Computed values

With TASK, we obtain for GaTlF₆ in R3̄ an average electron effective mass of 0.73 mₑ. With DFT-PBEsol, we obtain for ordered Mg₀.₅Zn₀.₅HfPt₂ in R3̄m (ε_[0001] = +2.4%, uniaxial) an electronic DOS in a window of about ±0.2 eV centered on the Fermi energy of 0.494 states/eV per atom, a strain energy per atom of 3.983 meV/atom and a tension-positive uniaxial stress of 3.000 GPa. Calculations on Mo2WSi3C6 in P3m1 with DFT (r2SCAN) yield a volume per atom of 11.5 Å³/atom. With MACE-MPA-0 (machine-learned potential), we obtain for Bi₃PtRh₄La₂ in P4̄m2 a C44 of 22.70 GPa, a ν_H of 0.397, a longitudinal sound velocity v_l (polycrystalline) of 3.268 km s⁻¹, a S-wave velocity of the polycrystalline material of 1.350 km s⁻¹ and a Debye temperature from elastic constants of 161.2 K. Calculations on CdMg₂CaSe₄ in Fmmm with SCAN+rVV10 (remark: doubtful) yield a hole conductivity effective mass (directional harmonic mean) of 0.469 mₑ. Calculations on Sn₄Ag₂In in C2/m (keeping the PdAg₂Sn₄ lattice) with hybrid DFT (HSE06) yield an electronic DOS in a window of about ±0.2 eV centered on the Fermi energy of 0.364 states/eV per atom. Calculations on Sn₂CaBa₃O₉ in P3̄m1 (-3% isotropic strain within the (101̄0) plane) with MS2 yield an electronic DOS in a window of about ±0.4 eV centered on the Fermi energy of 0.775 states/eV per atom. Calculations on Bi₂Sc₂Sb₂Se₉ in Cm with r2SCANh yield a computed smallest direct gap of 1.512 eV.